- hafnium germanate (P4̄m2), in the unit cell of HfZrO₄: DFT (PBE) average nearest-neighbor distance 2.009 Å, ⟨d_NN⟩ (Ge site, 4-fold coordination) 1.998 Å
- FeCdIn8 (C222), +1.8% shear strain between [010] and [100]: DFT (PBEsol) average nearest-neighbor distance 2.700 Å, shortest In–neighbor distance in the first coordination shell 2.650 Å, distance from In to its farthest first-shell neighbor 3.476 Å